Crystal & Symmetry & Method & Remark & Result \\
\hline
Zr$_{5}$Hf$_{3}$N$_{2}$ & Ibam & r²SCAN & metallic, and in good metals electrons carry most of the heat & Pugh's ratio B/G 2.61; longitudinal speed of sound 4.65 km/s; shear-wave speed c$_{s}$ 2.34 km/s; average sound speed v$_{avg}$ 2.63 km/s; θ$_{D}$ 294 K; minimum phonon thermal conductivity 0.74 W/m-K \\
Sr2AuSi & Amm2 & r²SCAN & - & n(Au 5d) per atom summed over filled states 9.7; centre of gravity of the occupied Au 5d states with respect to the Fermi energy -5.08 eV; n(Si 3p) per atom summed over filled states 3.9; centre of gravity of the occupied Si 3p states with respect to the Fermi energy -2.01 eV \\